1. clean Si(100)-p(2×2) with buckled dimers, surface Si atom (bonded to 3 Si, and to O of the adsorbate; 0.3 Å below the adsorbate-free surface's top heavy atom) beside reacted SOCl2 (split into OS (on Si) and 2 × Cl (on Si)), at a coverage of 0.85/nm²: HSE06 ΔSCF on r2SCAN+rVV10 geometries (remark: its lab check passed, but had no case like this; other products may be lower) Si 2p3/2 XPS peak position on a binding-energy scale zeroed at the adsorbate-free surface's vacuum level and calibrated with one measured line 105.17 eV, ΔE_B(Si 2p3/2) relative to the substrate line 0.88 eV
2. dried amorphous SiO2, with strained, exposed Si and 1.4 free OH per nm², surface Si atom (bonded to 4 O, and to N of the adsorbate; 1.5 Å below the adsorbate-free surface's top heavy atom) beside intact adsorbed SiMe3(NMe2), coverage 0.69 per nm²: PBEsol ΔSCF on r2SCAN+rVV10 geometries (remark: its lab check passed, but had no case like this; one small patch, and a learned potential made the glass; the surface is metastable, as it has a lower form) Si 2p3/2 XPS peak position on a binding-energy scale zeroed at the adsorbate-free surface's vacuum level and calibrated with one measured line 108.72 eV, ΔE_B(Si 2p3/2) relative to the substrate line 0.15 eV